compound, case, theory, remark, quadrupolar coupling C_Q(²H) [MHz], EFG asymmetry parameter η
a-InGaZnO (In:Ga:Zn = 5:1:3), "H atom (of a hydroxyl; nearest O at 0.973 and 2.54 Å; its O has In at 2.17 Å (which has 6 O), In at 2.24 Å (6 O), In at 2.34 Å (6 O); H at 1.79 Å) at an O vacancy holding two H (charge +2; as one H on metal and a hydroxyl; the missing O was bonded to 3 In and 1 Zn; nearest metals In at 2.0 Å, In at 2.5 Å, In at 2.6 Å, Zn at 2.6 Å and In at 3.6 Å)", LAK on r2SCAN geometries, "such values missed their lab check, which had only other elements; a learned potential made the glass", 0.275, 0.04
"InGaZnO4 (amorphous, low density, 5.24 g/cm³)", "H atom (of a hydroxyl; nearest O at 1.005 and 1.68 Å; its O has Ga at 1.88 Å (which has 4 O), Zn at 1.93 Å (4 O)) at interstitial H (charge +1; as a hydroxyl; nearest metals Ga at 2.5 Å, Zn at 2.5 Å, Zn at 2.9 Å, In at 3.1 Å and In at 3.4 Å)", HSE06 on r2SCAN geometries, "such values missed their lab check, which had only other elements; a learned potential made the glass", 0.183, 0.14
a-InGaZnO (In:Ga:Zn = 1:3:2), "H atom (of a hydroxyl; nearest O at 0.991 and 1.78 Å; its O has Ga at 2.05 Å (which has 5 O), In at 2.28 Å (5 O), In at 2.34 Å (6 O)) at interstitial H (charge +1; as a hydroxyl; nearest metals Ga at 2.4 Å, Zn at 2.6 Å, In at 2.6 Å, Ga at 2.7 Å and Zn at 2.9 Å)", LAK on r2SCAN geometries, "such values missed their lab check, which had only other elements; a learned potential made the glass", 0.215, 0.10
a-InGaZnO (In:Ga:Zn = 4:1:1), "H atom (neighbours Ga at 1.57 Å (which has 3 O), In at 1.99 Å (5 O); nearest O at 2.24 and 2.51 Å) at an O vacancy holding one H (charge -1; as H on metal; the missing O was bonded to 2 In and 1 Ga; nearest metals In at 1.7 Å, In at 1.8 Å, In at 2.1 Å, In at 3.0 Å and In at 3.6 Å)", r²SCAN, "such values missed their lab check, which had only other elements; a learned potential made the glass; it may ionize in a larger cell; metals trap two of the electrons, and in HSE06 such forms are almost never as stable as charge +1", 0.095, 0.09
a-InGaZnO (In:Ga:Zn = 1:1:2), "H atom (neighbours Ga at 1.62 Å (which has 3 O), Ga at 1.78 Å (4 O); nearest O at 2.48 and 2.50 Å) at an O vacancy holding one H (charge -1; as H on metal; the missing O was bonded to 2 Ga and 1 Zn; nearest metals In at 1.8 Å, Zn at 2.1 Å, Ga at 2.7 Å, In at 3.0 Å and Ga at 3.1 Å)", LAK on r2SCAN geometries, "such values missed their lab check, which had only other elements; a learned potential made the glass; it may ionize in a larger cell; metals trap two of the electrons, and in HSE06 such forms are almost never as stable as charge +1", 0.085, 0.21
a-InGaZnO (In:Ga:Zn = 1:1:4), "H atom (neighbours Zn at 1.63 Å (which has 3 O), Zn at 1.67 Å (3 O); nearest O at 2.41 and 2.85 Å) at an O vacancy holding one H (charge -1; as H on metal; the missing O was bonded to 1 Ga and 2 Zn; nearest metals Zn at 1.6 Å, Zn at 1.7 Å, Zn at 2.1 Å, Zn at 2.2 Å and Zn at 3.3 Å)", HSE06 on r2SCAN geometries, "such values missed their lab check, which had only other elements; a learned potential made the glass; it may ionize in a larger cell; metals trap two of the electrons, and in HSE06 such forms are almost never as stable as charge +1; includes a lasting rearrangement of the glass", 0.082, 0.20
amorphous In-Ga-O with In:Ga = 1:1, "H atom (of a hydroxyl; nearest O at 0.969 and 2.47 Å; its O has Ga at 1.92 Å (which has 5 O), In at 2.21 Å (6 O), In at 2.52 Å (6 O)) at interstitial H (charge +1; as a hydroxyl; nearest metals Ga at 2.4 Å, In at 2.6 Å, Ga at 2.9 Å, In at 3.0 Å and In at 3.2 Å)", HSE06 on r2SCAN geometries, "such values missed their lab check, which had only other elements; a learned potential made the glass", 0.291, 0.05
amorphous In-Ga-Zn oxide (In:Ga:Zn = 2:1:1), "H atom (neighbours Zn at 1.67 Å (which has 3 O), In at 1.92 Å (4 O); nearest O at 2.67 and 2.68 Å) at an O vacancy holding one H (charge -1; as H on metal; the missing O was bonded to 3 In and 1 Zn; nearest metals Zn at 1.8 Å, In at 2.2 Å, In at 2.7 Å, In at 2.8 Å and In at 3.4 Å)", HSE06 on r2SCAN geometries, "such values missed their lab check, which had only other elements; a learned potential made the glass; it may ionize in a larger cell; metals trap two of the electrons, and in HSE06 such forms are almost never as stable as charge +1", 0.062, 0.33
amorphous In-Ga-O with In:Ga = 3:1, "H atom (neighbours In at 1.81 Å (which has 5 O), In at 2.07 Å (5 O); nearest O at 2.52 and 2.62 Å) at interstitial H (charge -1; as H on metal; nearest metals In at 1.8 Å, In at 2.1 Å, In at 3.1 Å, In at 3.5 Å and In at 3.7 Å)", HSE06 on r2SCAN geometries, "such values missed their lab check, which had only other elements; a learned potential made the glass; usually not the lowest form at this charge", 0.054, 0.21